Calculated properties

compound; space group; method; result
C8H20N6NiS2; P-1; r²SCAN+rVV10; "me* (DOS) 7.4 m₀; CB effective density of states at 300 K 5.1e+20 per cm³; energy offset of the second conduction band from the first 1.81 eV; mh 19 m₀; effective hole mass for density of states calculations 15 m₀; effective density of states for holes at T = 300 K 1.4e+21 per cm³"
LiVCl₂F₄; I4/mmm; r²SCAN+rVV10; "me* (DOS) 11 m₀; CB effective density of states at 300 K 9e+20 per cm³; energy offset of the second conduction band from the first 0.00 eV; mh 1.9 m₀; effective hole mass for density of states calculations 4.3 m₀; effective density of states for holes at T = 300 K 2.2e+20 per cm³"
(NH₄)₃P₃O₆N₃H₃·H₂O; P2₁; r²SCAN+rVV10; "me* (DOS) 0.52 m₀; CB effective density of states at 300 K 9.5e+18 per cm³; energy offset of the second conduction band from the first 0.89 eV; mh 13 m₀; effective hole mass for density of states calculations 11 m₀; effective density of states for holes at T = 300 K 9e+20 per cm³"
YCuSnS₃; Ama2; r2SCAN; "me* (DOS) 1.2 m₀; CB effective density of states at 300 K 3.1e+19 per cm³; energy offset of the second conduction band from the first 0.17 eV; mh 1.2 m₀; effective hole mass for density of states calculations 1.2 m₀; effective density of states for holes at T = 300 K 3.4e+19 per cm³"
RaCl2; Fm-3m; r²SCAN+rVV10; "me* (DOS) 0.38 m₀; CB effective density of states at 300 K 5.8e+18 per cm³; energy offset of the second conduction band from the first 1.29 eV; mh 2.1 m₀; effective hole mass for density of states calculations 12 m₀; effective density of states for holes at T = 300 K 1.1e+21 per cm³"
Li3Cd2AuO6; C2/m; r2SCAN; "me* (DOS) 1.4 m₀; CB effective density of states at 300 K 4e+19 per cm³; energy offset of the second conduction band from the first 0.42 eV; mh 2.0 m₀; effective hole mass for density of states calculations 3.6 m₀; effective density of states for holes at T = 300 K 1.7e+20 per cm³"
AgPtF5; C2/c; r2SCAN; "me* (DOS) 6.2 m₀; CB effective density of states at 300 K 3.9e+20 per cm³; energy offset of the second conduction band from the first 1.52 eV; mh 5.3 m₀; effective hole mass for density of states calculations 7.6 m₀; effective density of states for holes at T = 300 K 5.3e+20 per cm³"
Sr₂CoScO₅; P2₁; r²SCAN+U; "me* (DOS) 22 m₀; CB effective density of states at 300 K 2.5e+21 per cm³; splitting between the lowest CB and the next like-spin CB 0.00 eV; mh 10 m₀; effective hole mass for density of states calculations 16 m₀; effective density of states for holes at T = 300 K 1.5e+21 per cm³"